Simulation summary

Q: What does r2SCAN meta-GGA give for Mg₄Ag₂Ga [R3̄m]?
A: The absorption of a small sphere in water (400 to 700 nm) is 11 μm²/μm³ and the absorption of a small sphere in water (700 to 1350 nm) is 3.1 μm²/μm³.